Calculated properties

Q: What does r2SCAN + SOC give for mobile electrons in trigonal Ho<sub>2</sub>O<sub>2</sub>Se [P-3m1, #164]?
A: The Seebeck coefficient S at T = 900 K and doping concentration 1e+18 cm⁻³ is -650 μV K⁻¹, the Seebeck coefficient S at T = 900 K and doping concentration 1e+19 cm⁻³ is -452 μV K⁻¹, the Seebeck coefficient S at T = 900 K and doping concentration 1e+20 cm⁻³ is -260 μV K⁻¹ and the Seebeck coefficient S at T = 900 K and doping concentration 1e+21 cm⁻³ is -104 μV K⁻¹.

Q: What does HSE06 + SOC give for mobile electrons in orthorhombic PtF<sub>4</sub> [Fdd2, #43] (remark: The electrons are so heavy that they may hop rather than move in bands, which the calculation assumes)?
A: The Seebeck coefficient S at T = 900 K and doping concentration 1e+18 cm⁻³ is -850 μV K⁻¹, the Seebeck coefficient S at T = 900 K and doping concentration 1e+19 cm⁻³ is -652 μV K⁻¹, the Seebeck coefficient S at T = 900 K and doping concentration 1e+20 cm⁻³ is -454 μV K⁻¹ and the Seebeck coefficient S at T = 900 K and doping concentration 1e+21 cm⁻³ is -253 μV K⁻¹.